Simulation summary

With r2SCAN meta-GGA, we obtain for Ti substituting for Si at the coincidence interface of Si-terminated CoSi2(111) with N-terminated WC-type TaN(0001) (most stable site, one solute atom per 0.86 nm², matched at 7:12 surface cells, rotated by 10.9°, TaN strained by -2.2% and -2.2%) (remark: an idealized interface, with no sites tried inside the TaN; a lower structure may exist; the clean interface may be only metastable) a distance between the titanium solute and its closest nitrogen neighbor of 1.87 angstrom, a distance between the titanium solute and its closest cobalt neighbor of 2.37 angstrom, a net Bader charge of the Ti solute of 1.72 e and a V_Vor(Ti solute) of 10.6 Å^3. With HSE06 hybrid DFT, we obtain for the complex formed by substitutional S and substitutional S in diamond cubic silicon (net spin 0 μB at charge +2 and 1 μB at charge +1) (remark: such values missed their lab check) an energy released on relaxing charge state +2 from the equilibrium geometry of charge state +1 to its own of 0.02 eV, an electron–phonon coupling strength (Huang–Rhys factor) in charge state +2, from the geometry of charge state +1 of 0.85, an effective vibrational energy ħΩ of the charge +2 state along the +2/+1 configuration coordinate of 25 meV, an energy released on relaxing charge state +1 from the equilibrium geometry of charge state +2 to its own of 0.02 eV, an electron–phonon coupling strength (Huang–Rhys factor) in charge state +1, from the geometry of charge state +2 of 0.82 and an effective vibrational energy ħΩ of the charge +1 state along the +2/+1 configuration coordinate of 24 meV. Calculations on AlH2(CH3)(ads) → AlH(CH3)(ads) + H(ads) on RuAl(110) with mixed Al/Ru termination with optB88-vdW//rev-vdW-DF2 (remark: this method puts whole depositions too far uphill; a bond is so stretched that an adsorbate may be little more than its pieces) yield an energy of reaction with all species adsorbed separately of 0.03 eV. Calculations on a free-standing (001) film of 6 cation layers cut from polar orthorhombic (Pca21) ZrO2 (polar axis c, 1×2 cell, with 2 × (OH⁻ added on the positive face and H⁺ added on the negative face), doped with 1 Sn for Zr per 53 Å² cell, dopants in the outermost cation layer at the polarization's negative face) with LDA on r2SCAN+rVV10 geometries (remark: not checked against measurements; sensitive to the arrangement of H) yield an E_vac offset change vs. undoped film (P+ face minus P− face) of -0.01 eV. With HSE06 hybrid DFT, we obtain for V_Ga near the interface of SiO2 with the (1-100) face of GaN (4.3 Å into the GaN from interface 2, at a site bonded to 4 N) (remark: one site in one model; the defect moves or rebonds away from this site; not converged with the cell's size; this method missed its lab check) an effective correlation energy U (negative for negative-U behavior), charge state +3 of 1.18 eV, an effective correlation energy U (negative for negative-U behavior), charge state +2 of -0.25 eV and an effective correlation energy U (negative for negative-U behavior), charge state +1 of 0.01 eV. Calculations on a Cl atom (in Cl4Ta; bonded to Ta, and to Mo of the surface) of reacted TaCl5 (split into Cl4Ta (on Mo and O) and Cl (on Mo)) on Mo(110) slab with a p(2×1) array of O adatoms in threefold-coordinated hollows (½ monolayer) (coverage 0.89 per nm²) with RPBE ΔSCF on r2SCAN+rVV10 geometries (remark: not checked against measurements; other products may be lower) yield a ΔEB(Cl 2p3/2) + Φ(adsorbate-free surface), relative to the average over 5 Cl bonded to Ta in gaseous TaCl5 of -1.98 eV. With r2SCAN molecular dynamics, we obtain for the recoil ejection of Si from the surface of β-Si3N4 (10-10), starting from the bare surface, with 3 O in place of 2 N at 3.0 per nm² (kick along the outward normal to the Si atom, which has 1 Si-N and 3 Si-O bonds to the surface and lies 1.04 Å below the highest atom, 1.32 nm² cell at 0 K, one trajectory after a recoil of 22.08 eV) a potential energy change at 4.48 fs of 3.26 eV, a potential energy change at 9.55 fs of 6.96 eV, a potential energy change at 14.19 fs of 8.29 eV, a potential energy change at 20.14 fs of 10.01 eV, a potential energy change at 26.73 fs of 12.38 eV and a potential energy change at 33.18 fs of 14.31 eV. Calculations on a C atom (in C4H10NSi; bonded to 2 H and Si, and to 3 Ti of the surface) of reacted SiMe2(NMe2)2 (split into C4H10NSi (on Ti), 2 × H (on Ti) and C2H6N (on Ti)) on clean Ti(0001) surface (coverage 0.84 per nm²) with r2SCAN ΔSCF on r2SCAN+rVV10 geometries (remark: its lab check passed, but had no case like this; other products may be lower) yield a C 1s binding energy (referenced to the Fermi level, calibrated to one measured line) of 283.69 eV. With r2SCAN meta-GGA, we obtain for the complex formed by S on the O site and H at an interstitial site in alpha-quartz silica (P3221, trigonal) (net spin 1 μB at charge +2 and 0 μB at charge +1, in a metastable form at charge +1) (remark: the same atoms are lower as another defect; the pair isn't bound at some charges; one charge would lose its carrier to a band; this method missed its lab check) an E(+1/+2) - E_VBM of -0.48 eV and an E_CBM - E(+1/+2) of 7.09 eV. Calculations on the gas-phase reaction Zn(Me-amd)2 → Zn(Me-amd) + Me-amd (Me-amd: N,N'-dimethylacetamidinato) with a collision-limit estimate on r2SCAN-D4//PBE0-D3(BJ) (remark: not checked against measurements) yield a log10(k∞,max/s⁻¹) at 200 °C of -16.6, a log10(k∞,max/s⁻¹) at 300 °C of -10.0 and a log10(k∞,max/s⁻¹) at 400 °C of -5.4. With r2SCAN on r2SCAN+rVV10 geometries, we obtain for a free-standing (101) film of 6 cation layers cut from polar orthorhombic (Pmn21) HfO2 (indexed on a 3.4 × 5.1 × 3.8 Å cell, with 2 H2O taken up on each face per 26 Å² cell, faces named by its polarization as cut) (remark: not checked against measurements) a polymorph energy of the bulk from which the slab was cut, measured from the monoclinic (P21/c) bulk of 125.0 meV per cation. With r2SCAN+rVV10, we obtain for a ferroelectric o-phase (Pca21) Hf0.5Zr0.5O2 (001) layer between two grounded Ti-terminated TiN (111) contacts (8 cation planes thick, ordered alloy, rock-salt TiN strained to fit the film, abrupt single-domain model, polarization counted from cubic fluorite, with Ta in place of all the outermost cations and 1/2 O added for each outermost cation at its top interface, polarized toward the top interface, at the interface that the polarization points away from) (remark: not checked against measurements) an interlayer spacing between the last cation layer of the film and the first electrode layer of 2.79 angstrom, a vertical buckling in the electrode's terminating layer at the interface of 0.16 angstrom, an area-normalized Bader charge of the adjacent half-electrode of 6.17 e/nm², an average Bader charge of the film's outermost O atoms of -1.40 e and a maximum height of the film's O atoms above its outermost cation plane of 1.69 angstrom.